DFT results

Crystal & Space group & Functional & Remark & ΔE$_{f}$ [eV atom⁻¹] \\
\hline
HfTaSTe3 & P3m1 & DFT (LDA) & doubtful: it includes the strain energy of another functional's geometry & -0.71 \\